Calculated properties

| compound | symmetry | system | method | result |
|---|---|---|---|---|
| potassium tetrahydridozincate (K₂ZnH₄) | I4/mmm | - | GGA-PBEsol | elastic stiffness c33 35.91 GPa; elastic stiffness c44 14.20 GPa; isotropic Poisson ratio (VRH) 0.206; polycrystalline longitudinal sound velocity 4.401 km s⁻¹; aggregate shear-wave velocity VS 2.678 km s⁻¹; θD^el 365.5 K |
| NaMg₅ | P6/mmm | using the SrMg₅ cell parameters | r²SCAN | elastic stiffness c33 68.56 GPa; elastic stiffness c44 21.42 GPa; isotropic Poisson ratio (VRH) 0.178; polycrystalline longitudinal sound velocity 5.877 km s⁻¹; aggregate shear-wave velocity VS 3.676 km s⁻¹; θD^el 397.6 K |
| CaMgZnSi₂ | I4̄m2 | - | HISS | elastic stiffness c33 153.4 GPa; elastic stiffness c44 42.65 GPa; isotropic Poisson ratio (VRH) 0.237; polycrystalline longitudinal sound velocity 6.227 km s⁻¹; aggregate shear-wave velocity VS 3.657 km s⁻¹; θD^el 447.5 K |
| KNa₂Cl₃ | P3̄m1 | - | GGA-PBEsol | elastic stiffness c33 38.26 GPa; elastic stiffness c44 17.32 GPa; isotropic Poisson ratio (VRH) 0.266; polycrystalline longitudinal sound velocity 4.338 km s⁻¹; aggregate shear-wave velocity VS 2.449 km s⁻¹; θD^el 279.0 K |
| Ga₃Se₃S | R3̄m | - | r²SCAN | elastic stiffness c33 119.7 GPa; elastic stiffness c44 21.71 GPa; isotropic Poisson ratio (VRH) 0.345; polycrystalline longitudinal sound velocity 4.360 km s⁻¹; aggregate shear-wave velocity VS 2.122 km s⁻¹; θD^el 254.6 K |
| NiSn₄ | P3₁21 | using the IrSn₄ cell parameters | r²SCAN | elastic stiffness c33 104.6 GPa; elastic stiffness c44 26.38 GPa; isotropic Poisson ratio (VRH) 0.311; polycrystalline longitudinal sound velocity 3.540 km s⁻¹; aggregate shear-wave velocity VS 1.852 km s⁻¹; θD^el 215.8 K |
| silver gallium diselenide (AgGaSe₂) | P4₂/m | using the AgAlSe₂ cell parameters | HSE06 | elastic stiffness c33 38.74 GPa; elastic stiffness c44 1.47 GPa; isotropic Poisson ratio (VRH) 0.270 |
| CdSiF₆ | R3̄ | - | r²SCAN | elastic stiffness c33 78.23 GPa; elastic stiffness c44 43.05 GPa; isotropic Poisson ratio (VRH) 0.198; polycrystalline longitudinal sound velocity 3.809 km s⁻¹; aggregate shear-wave velocity VS 2.338 km s⁻¹; θD^el 333.4 K |
| Sc₄AgNi₂Li | R3̄m | - | r²SCAN | elastic stiffness c33 123.8 GPa; elastic stiffness c44 33.02 GPa; isotropic Poisson ratio (VRH) 0.337; polycrystalline longitudinal sound velocity 5.105 km s⁻¹; aggregate shear-wave velocity VS 2.531 km s⁻¹; θD^el 325.9 K |
| PbHgS2 | P3m1 | - | GGA-PBEsol | elastic stiffness c33 83.34 GPa; elastic stiffness c44 11.29 GPa; isotropic Poisson ratio (VRH) 0.365; polycrystalline longitudinal sound velocity 3.110 km s⁻¹; aggregate shear-wave velocity VS 1.434 km s⁻¹; θD^el 162.3 K |
| Tl₂NiCl₅ | I4mm | - | GGA-PBEsol | elastic stiffness c33 22.66 GPa; elastic stiffness c44 1.11 GPa; largest on-site spin moment 0.642 Bohr magnetons; isotropic Poisson ratio (VRH) 0.419 |
| Hf2MnIr2NiAl2 | P-4m2 | on the lattice of Ti2MnIr2NiAl2 | r²SCAN | elastic stiffness c33 399.0 GPa; elastic stiffness c44 136.0 GPa; isotropic Poisson ratio (VRH) 0.338; polycrystalline longitudinal sound velocity 5.676 km s⁻¹; aggregate shear-wave velocity VS 2.811 km s⁻¹; θD^el 395.8 K |
| ordered Hg₀.₂₅Mg₀.₇₅S₀.₇₅Te₀.₂₅ | R3m | - | GGA-PBEsol | elastic stiffness c33 79.34 GPa; elastic stiffness c44 11.54 GPa; isotropic Poisson ratio (VRH) 0.370; polycrystalline longitudinal sound velocity 4.150 km s⁻¹; aggregate shear-wave velocity VS 1.884 km s⁻¹; θD^el 215.1 K |
| Ba₂ZrO₂Se₂ | I4/mmm | using the Sr₂ZrO₂Se₂ cell parameters | HSE06 | elastic stiffness c33 140.3 GPa; elastic stiffness c44 26.94 GPa; isotropic Poisson ratio (VRH) 0.284; polycrystalline longitudinal sound velocity 5.185 km s⁻¹; aggregate shear-wave velocity VS 2.849 km s⁻¹; θD^el 345.4 K |
| Ca₂PtNi₃ | R3̄m | - | GGA-PBEsol | elastic stiffness c33 206.7 GPa; elastic stiffness c44 54.38 GPa; isotropic Poisson ratio (VRH) 0.302; polycrystalline longitudinal sound velocity 4.867 km s⁻¹; aggregate shear-wave velocity VS 2.592 km s⁻¹; θD^el 345.1 K |
| In2GaAl2Sb5 | I-4m2 | - | GGA-PBEsol | elastic stiffness c33 70.68 GPa; elastic stiffness c44 32.05 GPa; isotropic Poisson ratio (VRH) 0.278; Vickers hardness (empirical model) 3.835 GPa; polycrystalline longitudinal sound velocity 4.015 km s⁻¹; aggregate shear-wave velocity VS 2.228 km s⁻¹ |